According to r2SCAN-D4/SMD//B3LYP-D4, the Si–O cleavage reaction of Si(CH3)3-OSi(CH3)3 with OH⁻ (solvent: water) (microsolvated by 3 extra waters, 1 mol/L etchant, associative route) (remark: this method missed its lab check) has a Gibbs energy barrier at 25 °C (largest rise from the reactants or any minimum reached first) of 88.6 kJ/mol and a log10 of the Eyring rate per bond in s⁻¹ (25 °C, 1 mol/L of etchant) of -2.7. According to B2GP-PLYP-D3(BJ)//ωB97X-D3(BJ), the gas-phase dissociative ionization e⁻ + SiH2Et2 → SiHEt2 + H⁺ + 2 e⁻ (remark: not checked against measurements) has a thermochemical threshold energy at 0 K of 17.45 eV. At the HSE06-D3//r2SCAN+rVV10 level, AlMe3 adsorbed on α-quartz SiO2(0001) with 9.7 F per nm² (molecular adsorption, coverage 0.70 nm⁻²) (remark: not checked against measurements; counts from the monomer, though the vapour can be largely dimers; at best metastable, as a reacted form is lower in r2SCAN+rVV10) shows an adsorption energy (negative if bound) of -0.46 eV. At the HSE06 on r2SCAN geometries level, a Zn atom (bonded to 5 O; to 4 O without the defect; 3.10 Å from the defect) at an O vacancy holding two H (charge +2; as one H on metal and a hydroxyl; the missing O was bonded to 1 In, 1 Ga and 2 Zn; nearest metals Zn at 1.8 Å, Zn at 2.0 Å, Ga at 2.2 Å, In at 2.9 Å and Zn at 3.3 Å) in amorphous indium gallium zinc oxide with an atomic ratio of In:Ga:Zn = 2:1:2 (remark: such values missed their lab check; a learned potential made the glass) shows a quadrupole coupling C_Q of ⁶⁷Zn of 25.7 MHz. At the r2SCAN ΔSCF on r2SCAN+rVV10 geometries level, a C atom (in C6H5CoO; bonded to O and Co, and to 3 Mo of the surface) of the adsorbed product of the step CoCp(CO)2 → Co(C5H5)(CO)* + CO* on adsorbate-free Mo (110) facet (θ = 0.89 nm⁻²) (remark: its lab check passed, but had no case like this; the product may have lower forms) shows a core-level C 1s binding energy (from the Fermi level, calibrated to one measured line) of 284.40 eV. At the r2SCAN-D4//PBE0-D3(BJ) level, the gas-phase reaction Ru(tmm)(CO)3 → Ru(tmm)(CO)2 + CO (tmm: trimethylenemethane) (remark: the same calculation in ωB97M-V missed its lab check) shows a reaction enthalpy at 298 K of 202.2 kJ/mol. At the DD-PBE0 level, substitutional F at the O site in amorphous InGaZnO4 quenched at 270 K/ps (O site, defect-free cell: d(O–Ga) = 1.90 Å, d(O–Zn) = 1.98, 2.05 Å, d(O–In) = 2.19 Å) (remark: a learned potential made the glass; not checked against measurements; one site in one model) shows a reaction energy of filling the O vacancy (negative if favourable) (from ½F2, charge 0 when empty and +1 when filled, Fermi level at the conduction band minimum) of -4.65 eV and a reaction energy of filling the O vacancy (negative if favourable) (from ½F2, charge +2 when empty and +1 when filled, Fermi level at the conduction band minimum) of -4.48 eV. At the r2SCAN with a full core hole level, an O atom (neighbours Ga at 1.82 Å (which has 4 O), Zn at 1.97 Å (4 O), In at 2.09 Å (5 O)) in amorphous indium gallium zinc oxide with an atomic ratio of In:Ga:Zn = 1:3:2 (defect-free, melt-quenched sample 2, broadened by 1 eV, energy scale aligned to the experimental peak of ZnO) (remark: such values missed their lab check; a learned potential made the glass) shows an onset of the O K-edge absorption (where the cross-section reaches 0.25 Mb) of 531.96 eV, a centroid of the O K-edge absorption (over 528 to 548 eV) of 538.70 eV, a peak energy of the O K-edge absorption (1st of 3 peaks) of 535.7 eV, a peak energy of the O K-edge absorption (2nd of 3 peaks) of 538.2 eV and a peak energy of the O K-edge absorption (3rd of 3 peaks) of 545.7 eV. At the TASK level, orthorhombic PtSi (remark: not checked against measurements; the lattice has imaginary phonons at 295 K in one or more functionals) shows a Fermi surface area summed over both spins of 18.6 Å⁻², a mean Fermi velocity of 8.91 ×10⁵ m/s and a density of states at the Fermi level of 0.214 states/(eV atom). At the r2SCAN+SOC + a Boltzmann size-effect model level, cubic MgAg2In (Fm-3m) (monocrystalline, zero surface specularity, mean over crystallographic orientations) (remark: not checked against measurements; its bulk resistivity comes from a calculation that missed its lab check; the lattice has imaginary phonons at 295 K in one or more functionals) shows a thin-film resistivity at 295 K (5 nm thick) of 17.3 μΩ cm, a thin-film resistivity at 295 K (10 nm thick) of 12.1 μΩ cm, a thin-film resistivity at 295 K (20 nm thick) of 9.27 μΩ cm and a thin-film resistivity at 295 K (50 nm thick) of 7.41 μΩ cm. According to DFT-r2SCAN, a free-standing 1.63 nm diameter [110] nanowire of CoSi2 (Fm-3m) (63 atoms per repeat, as Co21Si42, 300 K, current along the wire) (remark: not checked against measurements; the k-mesh may miscount a channel) has a ballistic conductance (Fermi level shifted by -0.2 eV) of 16.6 G₀, a ballistic conductance (Fermi level shifted by -0.1 eV) of 15.5 G₀, a ballistic conductance (Fermi level shifted by +0.1 eV) of 17.1 G₀ and a ballistic conductance (Fermi level shifted by +0.2 eV) of 17.0 G₀. According to DD-RSH-CAM, a cobalt interstitial in orthorhombic Si2ON2 (Cmc21) has a distance from the Co atom to its nearest neighbour, O (charge +3) of 2.14 Å, a distance from the Co atom to its nearest neighbour, O (charge +2) of 2.14 Å, a distance from the Co atom to its nearest neighbour, O (charge +1) of 2.19 Å, a distance from the Co atom to its nearest neighbour, N (charge -1) of 2.09 Å, a distance from the Co atom to its nearest neighbour, N (charge -2) of 2.03 Å and a distance from the Co atom to its nearest neighbour, N (charge -3) of 2.14 Å.